YCuSb2 (P4/nmm), (100) surface plane, 4.3 Å film by hybrid DFT (HSE06) => VBM depth below vacuum 4.78 eV
HgZnS2, (100) film, about 10 Å thick (on the ordered crystal's own axes) by HISS+SOC => VBM depth below vacuum 6.75 eV
Hg2Zn2S3Te (P3m1), (11-20) surface plane, 10.1 Å film by DFT (LDA) => VBM depth below vacuum 5.17 eV
SiGe (Pmma), (100) surface plane, 7.8 Å film, hydrogen-capped by DFT (PBEsol) => VBM depth below vacuum 4.50 eV
SrLaAgSe3 (P2_1/m), (100) surface plane, 15.3 Å film by DFT (r2SCAN) => VBM depth below vacuum 5.30 eV
BiIn3Te6 (P21/m), sheet, 2 layers by v2-sregTM => VBM depth below vacuum 4.54 eV
InSb3Se6 (P2_1/m), (010) surface plane, 6.1 Å film by DFT (r2SCAN) => VBM depth below vacuum 4.78 eV
lanthanum orthotantalate (I4_1/a), (101) surface plane, 4.9 Å film by vdW-DF-C09 => VBM depth below vacuum 6.71 eV
MgHg4STe4 (I-4m2), (100) surface plane, 4.5 Å film by hybrid DFT (HSE06) => VBM depth below vacuum 5.64 eV
CsHO (Pnma), (100) surface plane, 8.8 Å film by WC => VBM depth below vacuum 3.36 eV
InMnVF6 (P312), (11-20) surface plane, 5.5 Å film by r²SCAN+rVV10 => VBM depth below vacuum 5.18 eV
HfSeH2 (R-3m), sheet, 1 layer by DFT (PBEsol) => VBM depth below vacuum 5.41 eV
lithium hexachlorohafnate, Br substituting for Cl (Br_Cl) in a sheet, 1 in 24 by DFT (LDA) => VBM depth below vacuum 8.07 eV
Na2LiPSe4 (I-4), (100) surface plane, 3.6 Å film by PBEsol+D3(BJ) => VBM depth below vacuum 5.46 eV
InGa4P2As3 (I-4m2), (100) surface plane, 8.0 Å film by HISS => VBM depth below vacuum 5.73 eV
MgHgS2 (Pna2_1), (100) surface plane, 10.6 Å film by TASK => VBM depth below vacuum 6.30 eV